Calculated properties

## Ba3Zr2TiO9 (space group P-3m1), neutral Ba interstitial, 30-atom cell
DFT-LDA results
theoretical largest energy gap near the Fermi level: 2.183 eV
theoretical HOMO-LUMO energy gap ΔE$_{HL}$: 0.000 eV

## Hf$_6$Zr$_2$CN$_7$ (space group Pmmm), neutral missing Hf atom (site 1 of 4), 32-atom simulation cell
HISS results
D(E) averaged from about 0.4 eV below to about 0.4 eV above E$_F$: 0.201 states/eV per atom

## ScV$_2$B$_6$ (space group P6/mmm), Mn-for-vanadium substitution, 1/12 substitution
r2SCAN meta-GGA results
remark: doubtful: the cells may be in different spin or electronic states, so their differences needn't come from the stated change
D(E) averaged from about 0.4 eV below to about 0.4 eV above E$_F$: 0.239 states/eV per atom

## Sc$_2$PtPd (space group Fm$\bar{3}$m), neutral Pd-on-Pt antisite, 32-atom simulation cell
r2SCAN meta-GGA results
average displacement of first-nearest-neighbor atoms away from the defect site: 0.012 Å
maximum host-atom displacement: 0.012 Å

## ordered TaW$_{0.5}$Mo$_{0.5}$ (space group F$\bar{4}$3m), Nb-for-Mo substitution, 1/8 substitution
SevenNet-0 (machine-learned potential) results
ΔE$_{sub}$: 0.3 eV

## InAlPSb (space group R3m), neutral missing P atom (next to 3 Al and 1 In), 32-atom simulation cell
HSE06 hybrid DFT results
remark: doubtful
total spin moment m$_s$ of the cell: 0.500 μ_B
maximum atom-resolved spin moment: 0.179 μ_B

## Zr$_5$Al$_2$Sn (space group Fmmm), neutral Sn-on-Zr antisite (14-fold site), 32-atom supercell, referenced to the pure elements
HSE06 hybrid DFT results
remark: doubtful: it includes the strain energy of another functional's geometry
defect formation energy: -0.1 eV

## SnSi$_3$C$_2$Ge$_2$ (space group P3m1), Al-for-Si substitution (next to 3 C and 1 Ge), 1/12 substitution
r2SCAN meta-GGA results
lattice constant a: 3.600 Å
lattice constant c: 12.13 Å
average distance from the dopant site to its 4 nearest neighbors: 2.286 Å
per-atom volume change ΔV/V$_0$: 0.118 %

## KGaSe$_2$(001) surface (space group C2/c), 5.4 Å thick film
r2SCAN meta-GGA results
EA: 2.4 eV

## TiVAs (space group P4/nmm), (100) surface, 10.6 Å film
r2SCAN+D3(BJ)+SOC results
surface formation energy: 2.6 J/m2

## α-cobalt metal (space group P6$_3$/mmc), Al on a lattice site, 1/36 substitution
MGGAC results
remark: doubtful
total spin moment m$_s$ of the cell: 61.67 μ_B

## TiRh$_2$Ge (space group I4/mmm)
r2SCAN meta-GGA results
Θ$_D$ (elastic): 394.8 K

## NaLiTe(010) surface (space group Pnma), 9.1 Å thick film
HSE06 hybrid DFT results
surface formation energy: 0.4 J/m2

## CaY$_3$In$_8$ (space group R3m)
r2SCAN meta-GGA results
formation enthalpy: -0.5 eV atom⁻¹

## dibismuth tritelluride (space group Pnma), 2D sheet, N = 2 layers
TM results
EA: 4.1 eV
experiment: Bi2Te3 (R-3m): electron affinity = 5.2 eV

## CoNi$_3$Cu$_3$ (space group R3m)
SevenNet-0 (machine-learned potential) results
c$_{44}$: 38.18 GPa
isotropic Poisson ratio (VRH): 0.369
longitudinal wave velocity of the polycrystalline aggregate: 5.263 km s⁻¹
S-wave velocity of the polycrystalline material: 2.399 km s⁻¹
Θ$_D$ (elastic): 359.9 K

## B2 YRh (space group Pm$\bar{3}$m)
DFT (PBEsol) results
isotropic Poisson ratio (VRH): 0.376
longitudinal wave velocity of the polycrystalline aggregate: 4.487 km s⁻¹
S-wave velocity of the polycrystalline material: 1.998 km s⁻¹
Θ$_D$ (elastic): 250.0 K

## SrCoGe$_2$ (space group R$\bar{3}$m), neutral missing Sr atom, 32-atom supercell, referenced to the pure elements
PET-OMat-S (machine-learned potential) results
defect formation energy: 2.5 eV

## ordered MgSb$_{1.5}$As$_{0.5}$ (space group Cm)
DFT (PBEsol) results
excess enthalpy over a mechanical mixture of Cmce MgSb$_2$ and Cmce MgAs$_2$: 7.876 meV per atom

## PbCdSn$_2$Te$_4$ (space group P2/m), neutral missing Te atom (next to 1 Cd, 2 Pb and 3 Sn), 32-atom supercell, referenced to the pure elements
r2SCAN+rVV10+SOC results
remark: doubtful: it includes the strain energy of another functional's geometry
defect formation energy: 2.1 eV

## ordered Ba$_{0.5}$Ca$_{0.5}$S(11$\bar{2}$0) surface (space group P6$_3$/mmc), 4.2 Å thick film
HSE06 hybrid DFT results
average nearest-neighbor distance: 2.760 Å
slab thickness between the outermost nuclei: 2.296 Å
separation of the closest pair of atoms: 2.686 Å

## TiNb$_2$Si$_2$ (space group P4/mbm), In-for-Si substitution, 1/12 substitution
r2SCAN-L results
D(E) averaged from about 0.4 eV below to about 0.4 eV above E$_F$: 0.364 states/eV per atom

## Mg$_7$In$_2$Ga$_2$(100) surface (space group C2/m), 3.4 Å thick film
DFT (PBEsol) results
E$_{vac}$ − E$_F$: 3.5 eV

## KSnFBr$_2$ (space group P2$_1$/m), 2D sheet, 1 monolayer
HSE12s results
EA: 2.5 eV